In4GaAlAs6 (C222), Cd substituting for In (site 1 of 2), 1 in 8
functional: DFT (r2SCAN)
substitutional energy: 0.96 eV

NdRh2P2 (P4/nmm, no. 129)
functional: hybrid DFT (HSE06)
net magnetization: 0.65 μ_B/atom

AgCo2NiF8, slab cut parallel to the (010) plane, thickness: approx. 10 Å, indexing: ordered cell, substitution: Cl for outermost F
functional: hybrid DFT (HSE06)
WF: 6.71 eV

silver orthotellurate (Ag6TeO6) (R-3, no. 148)
functional: MACE-MPA-0 (machine-learned potential)
formation energy: -0.51 eV per atom

neodymium dioxide (NdO2) (C2/m, no. 12)
functional: hybrid DFT (HSE06)
maximum site-projected spin moment: 2.824 μB

Sr2NiGe (R3m, no. 160)
functional: MS-PBEl
DOS near EF (about ±0.4 eV): 0.832 states/eV per atom

Cu2Ge3O8(100) surface (C2/m, no. 12), 4.8 Å thick film
functional: hybrid DFT (HSE06)
remark: not the ground state
mean nearest-neighbor separation: 1.857 angstrom
film thickness (nucleus to nucleus): 2.984 angstrom
minimum distance between any two atoms: 1.838 angstrom

Sn3SeTe2(11-20) surface (P-3m1, no. 164), 4.4 Å thick film
functional: revTPSS
conduction band minimum below the vacuum level: 3.64 eV

ordered GeS0.5Te0.5 (Pmc21, no. 26), 2D sheet, 1L nanosheet
functional: r2SCAN+rVV10
remark: doubtful
conduction band minimum below the vacuum level: 3.41 eV

Tl2ReCl6(111) surface (Fm-3m, no. 225), 22.5 Å thick film
functional: DFT (r2SCAN)
remark: not the ground state
conduction band minimum below the vacuum level: 4.58 eV

ordered YTa1.5Nb0.5Ge2 (C222, no. 21)
functional: PET-OMAD-S (machine-learned potential)
Γ-point frequency of the computational cell's topmost phonon branch: 292.1 cm-1
alloy formation enthalpy from the I4/mmm parent compounds YTa2Ge2 and YNb2Ge2: -0.729 meV atom⁻¹

SrYGa4(100) surface (I-4m2, no. 119), 4.2 Å thick film
functional: hybrid DFT (HSE06)
WF: 3.29 eV

Sc2CrSbO8 (Cmmm, no. 65)
functional: DFT (PBEsol)
maximum site-projected spin moment: 0.940 μB

Ti4Fe3RuAl8 (P-43m)
functional: MACE-MPA-0+D3(BJ) (machine-learned potential)
arithmetic mean of the Voigt and Reuss shear moduli: 51.63 GPa
aggregate Young's modulus Y (VRH): 141.9 GPa
Γ-point frequency of the computational cell's topmost phonon branch: 426.1 cm-1
alloy formation enthalpy from the F-43m parent compounds TiRuAl2 and TiFeAl2: -0.947 meV atom⁻¹
ν (Hill average): 0.374
longitudinal wave velocity of the polycrystalline aggregate: 7.043 km/s

Y2Ir4GaGe3 (P-4m2, no. 115), neutral Ga-on-Y antisite defect, periodic cell with 30 atoms
functional: DFT (r2SCAN)
DOS near EF (about ±0.4 eV): 0.410 states/eV per atom

Sc2ZnGa (Fm-3m), (110) surface, 4.7 Å film
functional: DFT (r2SCAN)
mean nearest-neighbor separation: 2.865 angstrom
film thickness (nucleus to nucleus): 2.695 angstrom
minimum distance between any two atoms: 2.861 angstrom

BiSF (Pnma), sheet, 2 layers
functional: rVV10
theoretical E_gap: 1.97 eV

TaNb2Mo3(100) surface (Cmm2, no. 35), 9.6 Å thick film
functional: SevenNet-l3i5 (machine-learned potential)
E_surf: 2.56 J m⁻²

Ir2NiCu2Al5(010) surface (Amm2, no. 38), 4.2 Å thick film
functional: DFT (r2SCAN)
E_surf: 1.66 J m⁻²

HfPdCu(110) surface (I4mm, no. 107), 7.1 Å thick film
functional: DFT (r2SCAN)
DOS near EF (about ±0.2 eV): 0.631 states/eV per atom

Bi2Si3O9 (P63/m, no. 176), substitutional Cr on the Bi site, sublattice concentration 1/4
functional: optPBE-vdW
total spin moment per cell: 3 μB
maximum site-projected spin moment: 2.758 μB

K2Sn3Te5(100) surface (C2/m, no. 12), 6.8 Å thick film
functional: DFT (PBEsol)
theoretical E_gap: 0.23 eV

Au8AgZn6 (R-3, no. 148)
functional: PET-OMat-S (machine-learned potential)
volume per atom: 17.9 Å3/atom

ordered GaSe0.5S0.5 (Pm, no. 6), 2D sheet, 2-layer
functional: DFT (LDA)
theoretical direct band gap: 1.648 eV